Computed values

Within r2SCAN+SOC, Th3N4 (R-3m) is found to have an undoped electrical conductivity over relaxation time at 900 K of 0.00059 ×10¹⁸ per Ω m s.
WV2O8 (Cm, #8) was studied in r2SCAN+SOC, where its ratio of electrical conductivity to relaxation time along the highest-conductivity axis at 900 K without doping equals 0.0011 ×10¹⁸ per Ω m s, its undoped σ/τ along the second-best conducting axis at 900 K equals 0.00048 ×10¹⁸ per Ω m s and its lowest principal conductivity over scattering time at 900 K without doping equals 0.00015 ×10¹⁸ per Ω m s.
Within HSE06+SOC, rhombohedral BiAgSe2 is found to have an undoped electrical conductivity over relaxation time at 300 K of 0.0018 ×10¹⁸ per Ω m s, an undoped electrical conductivity over relaxation time at 600 K of 0.24 ×10¹⁸ per Ω m s and an undoped electrical conductivity over relaxation time at 900 K of 1.6 ×10¹⁸ per Ω m s.
BiSb7Te12 (C2/m) was studied in r2SCAN+SOC (remark: The undoped crystal's own electrons and holes change the coefficient by 10 μV/K or more up to 10¹⁸ per cm³ at 300 K, up to 10¹⁹ at 600 K and up to 10²⁰ at 900 K, and the second set's often at heavier doping and lower temperature too. Those values hang on the gap, and on giving electrons and holes the same relaxation time. r2SCAN usually makes a gap too narrow. In the DFT code and without spin-orbit coupling, HSE06 gives these bands a gap of 0.48 eV), where its lowest principal conductivity over scattering time at 300 K without doping equals 0.087 ×10¹⁸ per Ω m s, its lowest principal conductivity over scattering time at 600 K without doping equals 0.93 ×10¹⁸ per Ω m s and its lowest principal conductivity over scattering time at 900 K without doping equals 2.6 ×10¹⁸ per Ω m s.
Within HSE06+SOC, Ba2BiSbS5 (Cmc21) is found to have an undoped electrical conductivity over relaxation time at 300 K of 0.030 ×10¹⁸ per Ω m s, an undoped electrical conductivity over relaxation time at 600 K of 0.57 ×10¹⁸ per Ω m s and an undoped electrical conductivity over relaxation time at 900 K of 1.8 ×10¹⁸ per Ω m s.
Within r2SCAN+SOC, wurtzite ZnTe (P63mc) is found to have an undoped electrical conductivity over relaxation time at 900 K of 0.00014 ×10¹⁸ per Ω m s.
Within r2SCAN+SOC, 2H-AgInO2 (P63/mmc) (remark: The undoped crystal's own electrons and holes change the coefficient by 10 μV/K or more up to 10¹⁸ per cm³ at 600 K and up to 10¹⁹ at 900 K, and the second set's often at heavier doping and lower temperature too. Those values, of which some even have their sign reversed, hang on the gap, and on giving electrons and holes the same relaxation time. r2SCAN usually makes a gap too narrow. HSE06 gives these bands a gap of 1.64 eV) is found to have an undoped electrical conductivity over relaxation time at 600 K of 0.013 ×10¹⁸ per Ω m s and an undoped electrical conductivity over relaxation time at 900 K of 0.22 ×10¹⁸ per Ω m s.
Within r2SCAN+SOC, SnBeSb2 (I-42d, #122) (remark: The undoped crystal's own electrons and holes change the coefficient by 10 μV/K or more up to 10¹⁹ per cm³ at 300 K, up to 10¹⁹ at 600 K and up to 10²⁰ at 900 K, and the second set's often at heavier doping and lower temperature too. Those values hang on the gap, and on giving electrons and holes the same relaxation time. r2SCAN usually makes a gap too narrow. HSE06 gives these bands a gap of 0.37 eV) is found to have a ratio of a-axis electrical conductivity to relaxation time at 300 K without doping of 0.37 ×10¹⁸ per Ω m s, a ratio of a-axis electrical conductivity to relaxation time at 600 K without doping of 2.1 ×10¹⁸ per Ω m s, a ratio of a-axis electrical conductivity to relaxation time at 900 K without doping of 4.9 ×10¹⁸ per Ω m s, an intrinsic electrical conductivity in the c direction divided by the relaxation time at 300 K of 0.20 ×10¹⁸ per Ω m s, an intrinsic electrical conductivity in the c direction divided by the relaxation time at 600 K of 1.1 ×10¹⁸ per Ω m s and an intrinsic electrical conductivity in the c direction divided by the relaxation time at 900 K of 2.6 ×10¹⁸ per Ω m s.